DFT results

MnCd3S3Se (space group Amm2, orthorhombic) was studied in HSE, where its theoretical band gap equals 1.9 eV.

MgCd7S6Se2 (space group P3m1, trigonal) was studied in TASK, where its theoretical band gap equals 2.4 eV.